{"formula": "ScNaRb2I6", "sg": "Fm-3m", "xc": "r2SCAN+rVV10", "zz component of the Rb electric-field-gradient tensor in its principal axis system [×10²¹ V/m²]": 0.00, "zz component of the Na electric-field-gradient tensor in its principal axis system [×10²¹ V/m²]": 0.00, "zz component of the Sc electric-field-gradient tensor in its principal axis system [×10²¹ V/m²]": 0.00, "zz component of the I electric-field-gradient tensor in its principal axis system [×10²¹ V/m²]": 19.0, "EFG asymmetry parameter η at the I site": 0.00, "I quadrupolar coupling magnitude [MHz]": 316}